Calculated properties

Within r2SCAN, Ag2CdGeSe4 [I-4] is found to have a heat of formation of -0.4 eV atom⁻¹. Within r2SCAN, Ho2AlSi2 [Immm] is found to have a heat of formation of -0.8 eV atom⁻¹.